Computed values

r2SCAN+rVV10 gives the reaction P-O + NH3 → P-NH2 + H-O of one molecule with one P-O bond in BPSG dielectric containing three boron and two phosphorus atoms per 14 silicon atoms (represented by Si₂₈B₆P₄O₇₅) (at one 1.58 Å bond picked for a low transition state and for a low product, with the attacked P bonded to 4 O, and the leaving O to 1 P and 1 Si at an angle of 122° to the bond, before the molecule comes) (remark: the glass is a bond-switching model) a Bader charge of the attacked P of 3.74 e and a Bader charge of the leaving O of -1.59 e.